Calculated properties

HSE06//r2SCAN+rVV10 predicts that the reaction HCl(g) → HCl(surface, split or whole) on initially bare diamond(100), with symmetric dimers (2×1), after adsorbing 1.0 HCl per nm² (1.01 nm² cell) (remark: r2SCAN+rVV10 missed its lab check on metals; r2SCAN+rVV10's magnetism here may be an artefact) has an average ΔE of reaction over the coverage range from zero to the present coverage of -3.24 eV. HSE06 (partly with r2SCAN force constants) + T-matrix gives zinc at the silicon position in zinc-blende silicon carbide (neutral charge state, spin magnetic moment 2 μ$_{B}$) (remark: not checked against measurements; leaves out scattering by the defect's spin or reorientation; rough, as its spin state depends on the k-points) a lowest frequency of resonant phonon scattering, identified from phase shifts, sharp or broad of 4.0 THz. optB86b-vdW on r2SCAN geometries gives dissolved Re in Al3Sc (space group Pm-3m) (rich limits set by the pure elements or spontaneous vacancies, ignoring other compounds) (remark: the same calculation in r2SCAN missed its lab check) an activation energy for Al-vacancy-mediated diffusion at equilibrium under Al-rich conditions, referenced to the most stable site of 3.70 eV and a Q (V_Al mechanism, equilibrium, Sc-rich, from the most stable site) of 3.06 eV. r2SCAN+rVV10//rev-vdW-DF2 predicts that the reaction Ru(acac)3* → Ru(acac)2* + acac* on Ru(0001) precovered with 5.7 NH per nm² (1.59 nm² cell, acac: acetylacetonate) (remark: the same calculation in rev-vdW-DF2 missed its lab check on clean surfaces' barriers; the barrier may be far too high, as the path may not begin at the reactant's lowest pose; DFT didn't follow the whole path; the clean surface's value is doubtful) has a difference in gas-referenced transition-state energy between the covered and clean surfaces (covered − clean) of 1.62 eV.